Calculated properties

Compound, Space group, Case, Method, Volume [Å^3/atom]
Al1 B1 P1 Sb1, P3m1, (0001) in-plane biaxial strain of -1%, PBEsol+SOC, 19.0